| Formula | Symmetry | System | Method | Remark | Result |
|---|---|---|---|---|---|
| Ir | - | (311) face, 3.5-Å-thick slab | v2-sregTM | - | density of states within about 0.2 eV of the Fermi level 1.581 states/eV per atom |
| Zr3Nb2N5 | C2/m | (100) surface, 13.8 Å film | r2SCAN | - | surface energy 2.5 J/m² |
| CrRh | P4/mmm | (110) face, 11.1-Å-thick slab | r2SCAN | - | mean distance to the nearest neighbour 2.608 Å; distance between the film's outermost nuclei 10.29 Å; shortest distance between two atoms 2.605 Å |
| NNi2Sb2Sr2 | P-1 | - | PBEsol | - | volume 21 Å³ per atom |
| ordered BaSe0.5Te0.5 | R-3m | - | HSE06 | - | theoretical band gap 2.4 eV |
| NiP3W2 | C2/m | (100) face, 6.1-Å-thick slab | rev-vdW-DF2 | - | density of states within about 0.2 eV of the Fermi level 0.803 states/eV per atom |
| Hf2LaZn9 | R-3m | neutral Hf vacancy defect, 36-atom cell, chemical potentials of the pure elements | HSE06 | doubtful: it includes the strain energy of another functional's geometry | formation energy 1.9 eV |
| HfNbSe2Te2 | Cm | - | HSE06+D3(BJ) | doubtful: the average over energy may be far from the value at the Fermi level itself, and can even change the other way | density of states within about 0.4 eV of the Fermi level 0.406 states/eV per atom |
| ZrRuCoGa | F-43m | (110) surface, 10.8 Å film | LDA | - | work function 4.5 eV |
| Cs2Y2S3Te | P3m1 | neutral S vacancy (site 1 of 3), 32-atom cell, from the pure elements | vdW-DF2 | doubtful: it includes the strain energy of another functional's geometry | formation energy 5.5 eV |
| ordered InP0.5As0.5 | Pca2_1 | - | PET-OMAD-S (machine-learned potential) | - | lowest optical phonon at the zone centre (negative if imaginary) 47.04 cm⁻¹ |
| CuIn4Y5 | P4/mmm | (110) face, 4.9-Å-thick slab | HSE06 | - | density of states within about 0.2 eV of the Fermi level 0.659 states/eV per atom |